Computed values

Within r²SCAN, SrMg2Pd [Cmcm] (r2SCAN structure, axes a < c < b) is found to have a ⟨vF⟩ of 6.49 ×10⁵ m/s.
AuSn₂ [Pbca] (r2SCAN structure, axes a < b < c) was studied in GGA-PBEsol, where its ⟨vF⟩ equals 6.44 ×10⁵ m/s.